Crystal; Space group; System; Theory; Remark; Result
α-Al2O3; R-3c; C on Al's site next to N on O's site, charge -1, spin 1/2, about C1 symmetry, nucleus: C with 1 N at 1.38 Å and 2 O at 1.44 Å, part of the defect and with the most spin; HSE; this charge is never the stable one; "isotropic ¹³C hyperfine coupling a 301 MHz; axial ¹³C hyperfine coupling b (A∥ = a + 2b) 75.9 MHz; net spin on the atom (in its Voronoi cell) 0.643 electrons; net s spin on the atom (in its PAW sphere) 0.052 electrons; net p spin on the atom (in its PAW sphere) 0.379 electrons"
gas-phase reaction Pt(PF3)4 → Pt(PF3)3 + PF3; -; -; optB88-vdW//PBE0-D3(BJ); not checked against measurements; reaction enthalpy at 298 K 89.0 kJ/mol
β-Si3N4(0001) with 6.0 NH2 and 6.0 NH per nm²; -; etch step (*N)2(*NH)Si(SH) + HF(g) → (*N)2(*NH)SiF + H2S(g) (HF replacing SH), 1.50 nm² cell; r2SCAN+rVV10; -; "highest occupied level of the slab (before the step, relative to vacuum) -4.55 eV; lowest unoccupied level of the slab (before the step, relative to vacuum) -0.64 eV; change in the cell's outward dipole (at the transition state, from the surface before the step) -0.03 e Å"
amorphous In-Ga-Zn-O (In:Ga:Zn = 5:1:6); -; "Zn atom (bonded to 4 O; 3.78 Å from the defect) at interstitial H (charge -1; as a hydroxyl; nearest metals Zn at 2.3 Å, In at 2.6 Å, In at 2.8 Å, Zn at 2.9 Å and In at 2.9 Å)"; r²SCAN; "such values missed their lab check; a learned potential made the glass; it may ionize in a larger cell; metals trap two of the electrons, and in HSE06 such forms are almost never as stable as charge +1; the sign means little, as η is near 1"; "quadrupole coupling C_Q of ⁶⁷Zn 12.0 MHz; field-gradient asymmetry η 0.95"
N on O's site in amorphous In-Ga-Zn oxide (In:Ga:Zn = 2:2:1); -; at an O site originally bonded to Ga at 1.85 Å, Ga at 1.86 Å, In at 2.25 Å; HISS; "a learned potential made the glass; not checked against measurements, and a related check on crystals missed; a single hole may be bound too weakly; one site in one model"; effective correlation energy U 0.92 eV
HfO2 (Pca2₁); -; stress-free, uniform polarization reversal through the tetragonal structure; GGA-PBEsol; "the same calculation in r2SCAN+rVV10 missed its lab check; real films switch at far lower fields"; "intrinsic coercive field from the path's steepest slope (forward) 18.3 MV/cm; intrinsic coercive field from the path's steepest slope (backward) 18.2 MV/cm"
(111)-oriented orthorhombic HfSi surface; Pnma, orthorhombic; outer planes as cut: Hf/Hf/Si/Hf at depths of 0.0/0.3/0.6/0.7 Å, axes: 6.9 × 3.8 × 5.2 Å; rev-vdW-DF2; not checked against measurements; "surface energy (at mid-range chemical potentials) 2.74 J/m²; surface energy (Si-poor limit) 2.61 J/m²; surface energy (Si-rich limit) 2.87 J/m²"
Si; -; Pd substitutional, charge -1, spin 1/2, about C1 symmetry, nucleus: Pd with 4 Si at 2.31 to 2.36 Å, part of the defect and with the most spin; PBEsol on HSE06 geometries; "not the lowest state that a search found; the ground state is unsure"; net spin on the atom (in its Voronoi cell) 0.141 electrons
amorphous In-Ga-Zn-O (In:Ga:Zn = 5:1:3); -; "O atom (bonded to 4 In; 3.36 Å from the defect) at interstitial H (charge +1; as a hydroxyl; nearest metals Zn at 2.3 Å, In at 2.6 Å, In at 2.7 Å, In at 2.7 Å and Zn at 3.0 Å)"; LAK on r2SCAN geometries; "such values missed their lab check; a learned potential made the glass"; quadrupole coupling C_Q of ¹⁷O -1.51 MHz
amorphous InGaZnO4 with 6.9 OH groups per square nanometer; -; "reaction O-H* + O-Ta(NMe2)4* → (O)2Ta(NMe2)3* + HNMe2 (later ligand exchange; following O-H* + Ta(NMe2)5 → O-Ta(NMe2)4* + HNMe2; the grafted Ta is bonded to two O of the surface), in-plane supercell area 1.16 nm²"; r2SCAN+rVV10; one patch of a glass that a learned potential made; "zero-point correction to the activation barrier -0.06 eV; zero-point correction to the reaction energy (to the separated products) -0.02 eV"
(032) TB in C54 TiSi2; -; a < b < c setting; r2SCAN + Landauer transport; this method missed its lab check on pure metals' clean boundaries; "specific resistance 1.84 fΩ m²; mean electron reflection probability 53.2 %; Landauer conductance per area 0.2891 ×10¹⁵ S/m²"
amorphous In-Ga-Zn-O (In:Ga:Zn = 1:3:6); -; "O atom (bonded to 1 Ga and 3 Zn; 2.64 Å from the defect) at interstitial H (charge -1; as a hydroxyl; nearest metals Zn at 2.4 Å, Zn at 2.4 Å, Zn at 2.6 Å, Zn at 2.7 Å and In at 2.7 Å)"; HSE06 on r2SCAN geometries; "such values missed their lab check; a learned potential made the glass; it may ionize in a larger cell; metals trap two of the electrons, and in HSE06 such forms are almost never as stable as charge +1"; quadrupole coupling C_Q of ¹⁷O 2.23 MHz